| Formula | Space group | Functional | Volume [Å3/atom] |
|---|---|---|---|
| Cr16AuBi4Ag3O56 | I4 | r²SCAN | 15 |
| LiMgSb | P63mc | r2SCAN+rVV10 | 24 |
| TiSi2O6 | Cc | r²SCAN | 14 |
| InSc3Cu4Ba6O10S4 | Amm2 | r²SCAN | 17 |